Calculated properties

Sn$_{2}$Cu$_{2}$Ba [I4/mmm] | r2SCAN meta-GGA | crystal density 6.96 g/cm^3 | energy relative to the most stable decomposition products 56 meV atom⁻¹ | cohesive energy E$_{c}$ 3.63 eV per atom | DOS(E$_{F}$) 0.37 per eV per atom
AlRh$_{5}$Ti$_{2}$ [Pbam] | r2SCAN meta-GGA | crystal density 9.49 g/cm^3 | energy relative to the most stable decomposition products -29 meV atom⁻¹ | cohesive energy E$_{c}$ 5.93 eV per atom | DOS(E$_{F}$) 0.54 per eV per atom
AgGa2S3I [Cm] | r2SCAN+rVV10 | crystal density 4.62 g/cm^3 | energy relative to the most stable decomposition products 24 meV atom⁻¹ | cohesive energy E$_{c}$ 3.48 eV per atom
LaRh5Si2 [Immm] | GGA-PBEsol | crystal density 9.36 g/cm^3 | DOS(E$_{F}$) 0.54 per eV per atom
Ca2BiBr [R-3m] | r2SCAN+rVV10 | crystal density 4.76 g/cm^3 | energy relative to the most stable decomposition products 85 meV atom⁻¹ | cohesive energy E$_{c}$ 3.59 eV per atom
Ba2BiCl [R-3m] | r2SCAN+rVV10 | crystal density 5.45 g/cm^3 | energy relative to the most stable decomposition products 96 meV atom⁻¹ | cohesive energy E$_{c}$ 3.91 eV per atom